Calculated properties

[DFT (r2SCAN)] TaNbO5 [P2/m], +1.2% biaxial strain in the (001) plane: lattice parameter along the a axis = 5.646 Å, length of lattice vector b = 3.600 Å, c lattice constant = 12.11 Å, mass per unit volume = 4.775 g/cm^3, mean nearest-neighbour (NN) spacing = 1.857 Å, shortest center-to-vertex distance in the O coordination polyhedron = 1.801 Å